Calculated properties

crystal, space group, system, theory, remark, result
HfCr4Ga3, P4/mmm, -, r²SCAN, -, E_form 0.01 eV/atom
β-NbPt3, -, -, HSE06, -, calculated band-gap energy 0.00 eV
Rb2HfCl4Br2, C2/m, on the lattice of Cs2HfCl4Br2, PBEsol, doubtful, hole effective mass (harmonic mean over directions) 2.398 mₑ
HfNi4Zn2Ge, P4/mmm, -, PBEsol, -, atomic volume 12.6 Å^3/atom
C4S6, P21/c, -, DSH, -, calculated lowest direct bandgap 2.838 eV
cubic TiF3, -, -, MACE-MPA-0 (machine-learned potential), -, "speed of sound (longitudinal, polycrystalline) 7.105 km s⁻¹; transverse acoustic velocity vT in polycrystalline form 3.539 km s⁻¹; Debye characteristic temperature from elastic data 474.0 K"
Au2CuSn, P4/mmm, -, r²SCAN+rVV10, -, E_form 0.03 eV/atom
ZnAsP, C2, -, BEEF-vdW, doubtful, electronic density of states near the Fermi level (within about 0.2 eV) 0.206 states/eV per atom
Sb3AsP12, R3m, -, rev-vdW-DF2, -, electronic density of states near the Fermi level (within about 0.4 eV) 0.213 states/eV per atom
AgCdAlTe3, Cm, -0.8% biaxial strain in the (001) plane, r²SCAN, -, atomic volume 32.0 Å^3/atom
Ba3ScO, Pm-3m, -, MN12-SX, -, electronic density of states near the Fermi level (within about 0.2 eV) 1.208 states/eV per atom
Ir2CoPtSi2, P3m1, -, rev-vdW-DF2, -, electronic density of states near the Fermi level (within about 0.4 eV) 0.640 states/eV per atom; spin polarization near EF -32.07 %; largest atomic spin magnetic moment 1.188 μB